With r2SCAN+rVV10, we obtain for MgZnSe₂ (110) [Pmn2₁] (top layer MgZnSe₂, then MgZnSe₂) a surface formation energy of 0.53 J/m².
Calculations on the (105) surface of alpha-ThSi2-type LaGe2 [I41/amd] (ending in Ge over La, Ge and Ge) with r2SCAN meta-GGA yield a surface formation energy of 0.61 J/m².
With r2SCAN meta-GGA, we obtain for UPd₂Ge₂ (101) [I4/mmm] (top layer half a layer of U, then Pd) a surface formation energy of 1.35 J/m².
With r2SCAN+rVV10, we obtain for Y₂GaTe (010) [Cmcm] (top layer Te, then Y) a surface formation energy of 0.42 J/m².
With r2SCAN meta-GGA, we obtain for Nb₂CrB₂ (100) [P4/mbm] (top layer half a layer of Cr, then B) a surface formation energy of 3.29 J/m².
With r2SCAN meta-GGA, we obtain for Ba₁₀Al₃Ge₇ (0001) [P6₃/mcm] (top layer half a layer of Ba, then 3 Ba) a surface formation energy of 0.43 J/m².
With r2SCAN meta-GGA, we obtain for Y₁₂Ni₆Sn (100) [Im3̄] (top layer 4 Y, then Ni) a surface formation energy of 1.23 J/m².
Calculations on Y₆Ge₂Te₃S (112̄) [C2/m] (top layer 3 Y, then Ge₂Te₃S) with r2SCAN+rVV10 yield a surface formation energy of 0.77 J/m².
Calculations on τ-Ni₂₀AlB₁₄ (100) (top layer B, then 4 B) with r2SCAN meta-GGA yield a surface formation energy of 1.96 J/m².
With r2SCAN meta-GGA, we obtain for the (100) surface of ZnCN2 [I-42d] (ending in Zn over CN2) a surface formation energy of 0.68 J/m².
Calculations on MnCoAl₁₂ (010) [Amm2] (top layer 4 Al, then MnCoAl₄) with r2SCAN meta-GGA yield a surface formation energy of 1.23 J/m².
With r2SCAN meta-GGA, we obtain for the (100) surface of RuO2 [Pa-3] (ending in O over Ru) a surface formation energy of 1.75 J/m².